Computed values

When the (11-20) face of F6RaRh (R-3m, #166) (d_slab = 11.4 Å) is calculated with r2SCAN meta-GGA (remark: doubtful: the reference from which the result counts may be unsound), the surface energy per unit area is 0.18 J/m^2. When the (001) surface of Co5Ni2 (C2/m) (5.4 Å film) is calculated with AM05 (remark: doubtful: it includes the strain energy of another functional's geometry), the surface energy per unit area is 3.33 J/m^2. When the (100) surface of HgSe (Pmn21) (15.8 Å film) is calculated with r2SCAN meta-GGA, the surface energy per unit area is -0.06 J/m^2. When the (101) face of Co5Hf4Zr (P4/mmm, #123) (d_slab = 9.2 Å) is calculated with DFT (PBEsol), the surface energy per unit area is 2.46 J/m^2.